First-principles data

Compound; Space group; System; Functional; Result
Y3Rh (021) surface; Pnma; -; r2SCAN; work function 3.14 eV
Li2Tl2GeTe4; Fmm2; -; HSE06; theoretical least direct gap 1.01 eV
EuRuB4 (120) surface; Pbam; -; r2SCAN; work function 3.31 eV
Zr2CuSi4; Cmcm; -; r2SCAN; bulk modulus 135 GPa
Cu5S4; I-42m; -; anisotropic Eliashberg theory in r2SCAN; superconducting temperature by anisotropic Eliashberg theory in r2SCAN 0.0 K
Nd3NTe3; Pnma; -; HSE06; volume 30.1 Å³/atom
AuSbTe; C2/c; -; r2SCAN+rVV10; energy of formation -0.12 eV/atom
NbRhSi; Pnma; -; anisotropic Eliashberg theory in r2SCAN; superconducting temperature by anisotropic Eliashberg theory in r2SCAN, with any correction for spin-orbit coupling 0.0 K
AgTaWO6; Pna21; temperature: 300; Boltzmann equation in r2SCAN; "mean lattice thermal conductivity at 300 K by the Boltzmann equation in r2SCAN 1.49 W/(m K); lattice thermal conductivity in r2SCAN at 300 K in the worst direction 1.39 W/(m K); ratio of the best direction's lattice thermal conductivity to the worst's at 300 K by the Boltzmann equation in r2SCAN 1.13; mean width of the phonons, as a share of their frequency, at 300 K by the Boltzmann equation in r2SCAN 4.24 %; share of the lattice thermal conductivity that is tunnelling between modes at 300 K by the Boltzmann equation in r2SCAN 45.58 %"
Cu6Zn3Sn3Se4S8; Cm; -; r2SCAN; bulk modulus 73 GPa
Cd3ZnS4; I-42m; temperature: 300, mass of: S, mass: 79.0; Boltzmann equation in r2SCAN+rVV10, with S's mass set to 79; "share of the lattice thermal conductivity that is tunnelling between modes at 300 K by the Boltzmann equation in r2SCAN, with one element's mass changed 1.97 %; share of the heat-carrying phonons' scattering that is by four-phonon collisions at 300 K by the Boltzmann equation in r2SCAN, with one element's mass changed 20.6 %; free path beyond which half of the heat is carried at 300 K by the Boltzmann equation in r2SCAN, with one element's mass changed 124.6 nm; lattice thermal conductivity along a at 300 K by the Boltzmann equation in r2SCAN, with one element's mass changed 6.15 W/(m K); lattice thermal conductivity along b at 300 K by the Boltzmann equation in r2SCAN, with one element's mass changed 6.15 W/(m K); lattice thermal conductivity along c at 300 K by the Boltzmann equation in r2SCAN, with one element's mass changed 5.62 W/(m K)"
Na3CuTe2; Pnma; -; r2SCAN+rVV10; "shear modulus 11 GPa; Young's modulus 29 GPa"